DFT results

Within HSE06 on r2SCAN geometries, a Zn atom (neighbours O at 1.94, 1.94, 2.12, 2.16 and 2.49 Å; nearest metal Zn at 2.89 Å; 4.74 Å from the defect) at an O vacancy (charge +1; the missing O was bonded to 1 In, 1 Ga and 2 Zn; nearest metals Ga at 1.9 Å, Zn at 2.2 Å, Zn at 2.3 Å, In at 2.5 Å and Zn at 3.3 Å) in InGaZnO4 in the amorphous phase (remark: a learned potential made the glass; it may ionize in a larger cell; this form is never the stable one in HSE06) is found to have a s-like net spin within the atom's PAW radius of 0.006 electrons, a p-orbital spin population in the atom's PAW sphere of 0.004 electrons and a local d spin magnetization in the PAW sphere of 0.001 electrons.